First-principles data

CB4Cl6O [R3m, rhombohedral], at 1 gigapascals | BEEF-vdW | electron effective mass m*: 3.53 m₀
cesium thallium chloride Cs2TlCl5 [I4mm, tetragonal], -1.5% strain applied along the [110] axis | HLE16 | electron effective mass m*: 1.32 m₀
Ca3MgZn2N2P2 [Pm, monoclinic] | DFT (PBEsol) | electron effective mass m*: 0.70 m₀
ordered Mg0.125Zn0.875O [Cm, monoclinic], +0.8% biaxial strain parallel to (100) | vdW-DF-C09 | electron effective mass m*: 0.18 m₀